Calculated properties

Q: What does r²SCAN+rVV10 give for Ti(0001) deposited on β-YF3-type YF3(111)?
A: The equilibrium interfacial distance d_0 is 1.55 Å.

Q: What does r²SCAN+rVV10 give for Pd(001) on Y2SiO5(−111) (X2 oxyorthosilicate structure)?
A: The equilibrium interfacial distance d_0 is 1.66 Å.

Task: estimate the r²SCAN+rVV10 result for Hf(0001) deposited on orthorhombic perovskite-type LaScO3(001).
Answer: equilibrium interfacial distance d_0 1.42 Å

Q: What does r²SCAN+rVV10 give for La(111) deposited on fluorite-type SrF2(111)?
A: The equilibrium interfacial distance d_0 is 2.71 Å.

Task: estimate the r²SCAN+rVV10 result for Pt(001) on Hf-ended SrHfO3(101) (orthorhombic perovskite structure).
Answer: equilibrium interfacial distance d_0 2.16 Å

Task: estimate the r²SCAN+rVV10 result for Rh(001) deposited on K2NiF4-type Sr2TiO4(001).
Answer: equilibrium interfacial distance d_0 2.33 Å

Task: estimate the r²SCAN+rVV10 result for Pd(001) on Pb-ended PbTiO3(100) (tetragonal perovskite structure).
Answer: equilibrium interfacial distance d_0 2.29 Å

Q: What does r²SCAN+rVV10 give for In(101) deposited on fluorite-type ThO2(111)?
A: The equilibrium interfacial distance d_0 is 2.68 Å.

Q: What does r²SCAN+rVV10 give for Mo(110) on Nb2O5(100) (B-type pentoxide structure)?
A: The equilibrium interfacial distance d_0 is 1.39 Å.

Task: estimate the r²SCAN+rVV10 result for Ag(111) deposited on scheelite-type CaWO4(112).
Answer: equilibrium interfacial distance d_0 1.83 Å

Q: What does r²SCAN+rVV10 give for Re(0001) on TiO2(101) (rutile structure)?
A: The equilibrium interfacial distance d_0 is 1.35 Å.

Task: estimate the r²SCAN+rVV10 result for Pd(001) deposited on SiO2(0001) (quartz type).
Answer: equilibrium interfacial distance d_0 2.88 Å

Q: What does r²SCAN+rVV10 give for RuAl(110) on LaAlO3(11−20) (rhombohedral perovskite structure)?
A: The equilibrium interfacial distance d_0 is 1.61 Å.

Task: estimate the r²SCAN+rVV10 result for Ir(111) deposited on M′-fergusonite-type YTaO4(010).
Answer: equilibrium interfacial distance d_0 2.11 Å

Task: estimate the r²SCAN+rVV10 result for Ni(111) deposited on S-terminated 211 MAX-type Ti2SC(0001).
Answer: equilibrium interfacial distance d_0 1.89 Å

Task: estimate the r²SCAN+rVV10 result for CoAl(110) on Sr-ended SrHfO3(101) (orthorhombic perovskite structure).
Answer: equilibrium interfacial distance d_0 2.38 Å

Task: estimate the r²SCAN+rVV10 result for V(110) deposited on TiO2(101) (rutile type).
Answer: equilibrium interfacial distance d_0 1.33 Å

Task: estimate the r²SCAN+rVV10 result for Nb(110) deposited on K2NiF4-type Sr2TiO4(001).
Answer: equilibrium interfacial distance d_0 2.39 Å

Task: estimate the r²SCAN+rVV10 result for Rh(001) deposited on Sr-terminated orthorhombic perovskite-type SrHfO3(101).
Answer: equilibrium interfacial distance d_0 2.29 Å

Task: estimate the r²SCAN+rVV10 result for Pt(001) deposited on bixbyite-type Sc2O3(110).
Answer: equilibrium interfacial distance d_0 2.08 Å

Q: What does r²SCAN+rVV10 give for Pt(001) on Pb-ended PbTiO3(100) (tetragonal perovskite structure)?
A: The equilibrium interfacial distance d_0 is 2.21 Å.

Task: estimate the r²SCAN+rVV10 result for Hf(0001) deposited on scheelite-type LiYF4(112).
Answer: equilibrium interfacial distance d_0 1.84 Å

Q: What does r²SCAN+rVV10 give for Cr(110) on LaScO3(001) (orthorhombic perovskite structure)?
A: The equilibrium interfacial distance d_0 is 1.47 Å.

Task: estimate the r²SCAN+rVV10 result for Pt(111) on ZnO(10−10) (wurtzite structure).
Answer: equilibrium interfacial distance d_0 2.16 Å

Q: What does r²SCAN+rVV10 give for Ni(001) deposited on wolframite-type MgWO4(010)?
A: The equilibrium interfacial distance d_0 is 1.92 Å.

Task: estimate the r²SCAN+rVV10 result for V(110) on TiO2-ended SrTiO3(001) (cubic perovskite structure).
Answer: equilibrium interfacial distance d_0 1.25 Å

Task: estimate the r²SCAN+rVV10 result for TiN(001) on MgAl2O4(001) (spinel structure).
Answer: equilibrium interfacial distance d_0 2.08 Å

Q: What does r²SCAN+rVV10 give for Fe(110) deposited on wurtzite-type ZnO(11−20)?
A: The equilibrium interfacial distance d_0 is 1.45 Å.

Q: What does r²SCAN+rVV10 give for V(110) deposited on HfO2(001) (tetragonal zirconia type)?
A: The equilibrium interfacial distance d_0 is 1.31 Å.

Task: estimate the r²SCAN+rVV10 result for Ru(0001) deposited on rutile-type ZnF2(100).
Answer: equilibrium interfacial distance d_0 1.99 Å

Task: estimate the r²SCAN+rVV10 result for Ir(001) on MgGa2O4(001) (spinel structure).
Answer: equilibrium interfacial distance d_0 2.15 Å

Q: What does r²SCAN+rVV10 give for Ir(001) on ZrO2(101) (tetragonal zirconia structure)?
A: The equilibrium interfacial distance d_0 is 1.56 Å.